* Nb$_{5}$In$_{2}$Sn (space group I4/mmm, tetragonal): DFT-PBEsol volume 19 Å³ per atom
* HfPt$_{2}$Ni (space group I4/mmm, tetragonal): HISS volume 15 Å³ per atom